{"formula": "tetragonal BaSrBi", "sg": "P4/nmm", "xc": "hybrid DFT (HSE06)", "volume per atom [A^3/atom]": 43}
{"formula": "rhombohedral Ti2Fe3Sb2(11-20) surface", "sg": "R3m", "case": "8.3 Å thin film", "xc": "DFT (r2SCAN)", "EA [eV]": 4.0}
{"formula": "monoclinic Ni2Ge3O8(110) surface", "sg": "C2/m", "case": "9.8 Å thin film", "xc": "DFT-PBEsol", "magnetic moment per atom [μB/atom]": 0.3}
{"formula": "monoclinic Ga2Al3As5", "sg": "Cm", "case": "neutral arsenic vacancy (site 1 of 5), 30 atoms per supercell", "xc": "DFT-PBEsol", "remark": "doubtful", "cell spin magnetic moment [Bohr magnetons]": 0.326, "largest on-site spin moment [Bohr magnetons]": 0.036}
{"formula": "tetragonal MgCdTa2Cu8", "sg": "P-4m2", "xc": "OFR2", "density of states N(E) averaged over approximately EF ± 0.4 eV [states/eV per atom]": 0.667}
{"formula": "tetragonal LuAgTe2(101) surface", "sg": "P-421m", "case": "7.7 Å thin film", "xc": "hybrid DFT (HSE06)", "surface energy [J/m²]": 0.4}
{"formula": "rhombohedral Ge7Sb", "sg": "R3m", "xc": "PET-OMat-S (machine-learned potential)", "remark": "doubtful: the cell and its end members may not have kept one structure", "mixing energy relative to Sb and Ge in the R-3m structure [meV per atom]": 11.87}
{"formula": "tetragonal FeCo3", "sg": "I4/mmm", "xc": "DFT-PBEsol", "isotropic aggregate VS [km/s]": 3.311, "elastic-constant Debye temperature TD [K]": 501.4}